Computed values

* Tb3CuGa3 (C2/m): r2SCAN V/N 22 Å³/atom
* GaSbO3 (P2_1/c), temperature: 300, mass of: Sb, mass: 209.0: Boltzmann equation in r²SCAN, with Sb's mass set to 209 coherence fraction κ_C/(κ_P + κ_C) at room temperature from r2SCAN BTE calculations with one element's mass modified 10.51 %, Γ_4ph/Γ_total of heat-carrying phonons at room temperature (r2SCAN, BTE, mass of one element changed) 7.2 %, phonon MFP at 50% κ_L accumulation at room temperature from the r2SCAN BTE with the atomic mass of one element modified 46.2 nm, lattice thermal conductivity along the a axis at room temperature from the Boltzmann transport equation in r2SCAN with the atomic mass of one element changed 4.53 W m-1 K-1, κ_l,b (300 K, BTE, r2SCAN, mass substitution on one element) 4.61 W m-1 K-1, c-axis lattice thermal conductivity at room temperature from the Boltzmann transport equation in r2SCAN with the atomic mass of one element altered 3.38 W m-1 K-1
* TlTeF5 (Pnma): r2SCAN high-frequency dielectric constant ε_∞ (r2SCAN) 2.79
* Zr2SnC MAX phase (P63/mmc): r2SCAN phonon-limited resistivity at room temperature along the most conductive direction (r2SCAN) 14.10 micro-ohm cm
* SrNiSn2 (Cmcm): r²SCAN+rVV10 modulus of elasticity in shear 34 GPa, Young's modulus E 87 GPa
* CuAlSeS (I212121): Boltzmann equation in r²SCAN wave-like tunneling fraction of the lattice thermal conductivity at room temperature calculated with r2SCAN 2.38 %, ratio of maximum to minimum directional lattice thermal conductivity at room temperature from the Boltzmann transport equation with the r2SCAN functional 1.05, lattice thermal conductivity along the least conductive direction at room temperature (BTE, r2SCAN) 4.97 W m-1 K-1, mean relative phonon linewidth at room temperature (r2SCAN) 2.7 %, average κ_L at room temperature (BTE, r2SCAN) 5.12 W m-1 K-1
* KCaBiCl6 (P-31c): Boltzmann equation in r²SCAN mean ratio of phonon line width to phonon frequency at room temperature (DFT-BTE, r2SCAN) 9.55 %
* Ti3SnO (Cmcm): the Boltzmann equation for a metal (r²SCAN, scaled by Ziman's formula, with PBEsol's spin-orbit correction) Ziman resistivity ρ_e-ph at T = 77 K (r²SCAN plus SOC correction, if any) 11.72 micro-ohm cm
* zinc-blende BePo (F-43m): phonons at Γ and the response to a field (r²SCAN+rVV10) total (electronic + ionic) dielectric constant passed to AMSET 9.7, effective polar-mode energy E_po 58 meV
* CaGa6Te10 (C2): DD-r²SCANH with spin-orbit coupling computed bandgap 1.6 eV
* Cs2NaSbBr6 (Fm-3m): r²SCAN+rVV10 magnetization M 0.0 μB per atom
* Ag2HgSnSe4 (I-4): optB86b-vdW formation enthalpy -0.2 eV atom⁻¹
* Al (Fm-3m): r²SCAN, Reuss's bound at 300 K bulk modulus (Reuss bound) at room temperature calculated with r²SCAN 85.9 GPa; vs observed: bulk modulus 77 GPa (fcc)
* MgGa2PbAs4 (I-42m): r²SCAN+rVV10 BTE-calculated LTC along the a axis at room temperature using r2SCAN 10.67 W m-1 K-1, κ_lat,b (300 K, BTE, r2SCAN) 10.67 W m-1 K-1, κ_ph ∥ c (300 K, BTE, r2SCAN) 9.25 W m-1 K-1, phonon mean free path at 50% cumulative lattice thermal conductivity at room temperature (BTE, r2SCAN) 158.1 nm, average lattice thermal conductivity κ_L at room temperature without isotope scattering (Boltzmann transport equation, r2SCAN) 10.27 W m-1 K-1, four-phonon (4ph) share of scattering among the phonons responsible for heat transport at room temperature from the Peierls–Boltzmann equation in r2SCAN 10.3 %
* cubic perovskite BaNbO3 (Pm-3m): r2SCAN calculated density 6.70 g cm⁻³, E_compound − E_competing phases -19 meV/atom, cohesive energy (E_coh) 6.51 eV atom⁻¹
* Zr2Cr4Si5 (Ibam): Meep, on r²SCAN 365 nm extinction ratio as a wire-grid polarizer 32.4 dB, wire-grid transmission for the passed polarisation at 365 nm 65 %
* Ga2SnTe (111) (P-4m2): r2SCAN surface energy γ 0.6 J/m2
* MoNi8 (I4/mmm): r2SCAN magnetization M 0.2 μB per atom
* ScCrTeO6 (P-31c): r2SCAN V/N 11 Å³/atom
* CuZn2InS4 (Pmn2_1): r2SCAN max. k_t² 0.5 %, maximum longitudinal piezoelectric coefficient d_33 3.0 pC/N, e_33,max 0.26 C/m², largest transverse piezoelectric stress coefficient e31,f of a film clamped in plane 0.28 C/m², piezoelectric voltage coefficient g_33 along the direction of its maximum 34.0 mV m/N, maximum piezoelectric energy-harvesting FOM (e31,f)²/(ε_0ε_r) 0.9 GPa
* MgZr4N5 (I4/m): PBEsol electrical resistivity of a square nanowire 8 nm wide at room temperature 15.9 micro-ohm cm
* rock-salt barium polonide: r2SCAN max. principal κ_L (300 K, BTE, r2SCAN) 5.60 W m-1 K-1
* SrGa4Se7 (Pc), carriers: electrons: HSE06 smallest vertical energy difference, up to 5 eV, between the electron band and the next band near the conduction band edge in HSE06 0.20 eV
* Ge5Te6 (R-3m): Boltzmann equation in r²SCAN+D4 (remark: without scattering by electrons; metallic, and in good metals electrons carry most of the heat; the lattice part leaves out scattering by electrons, so may be too high) charge-carrier thermal conductivity LσT at room temperature calculated with r²SCAN 6.90 W m-1 K-1, average κ_L at room temperature (BTE, r2SCAN) 1.66 W m-1 K-1